| Crystal | Symmetry | Method | Remark | Total magnetic moment per atom [μ_B/atom] |
|---|---|---|---|---|
| tetragonal perovskite barium metatitanate | - | r²SCANh | - | 0.00 |
| hexagonal Ni2Mo3O8 | P63mc, No. 186 | r²SCAN+U | the magnetic order is undecided | 0.31 |
| LaVO4 | Cmcm | DFT (r2SCAN) | - | 0.00 |
| hexagonal SrVO3 | P63/mmc, No. 194 | DFT (r2SCAN) | - | 0.20 |